optB88-vdW run on Co (space group Fm-3m), -1% uniaxial strain along [110] finished: calculated electronic band gap = 0.0 eV; vs measured: unstrained Co (A1, Fm-3m): band gap = 0 eV (metallic, no gap)
DFT (r2SCAN) run on Pt2Pd3Ge2Sn3 (space group P3m1, trigonal), at 6 GPa finished: calculated electronic band gap = 0.0 eV
PBE0@PBE run on rock-salt CdS (space group Fm-3m) finished: calculated electronic band gap = 1.8 eV; vs measured: CdS (phase not stated): band gap = 2.4 eV (direct, bulk)
DFT (PBEsol) run on PdCo (space group P-6m2, hexagonal), +1.5% uniaxial strain along [0001] finished: calculated electronic band gap = 0.0 eV; vs measured: unstrained Pd0.5Co0.5 (alloy): band gap = 0 eV (metallic, no gap)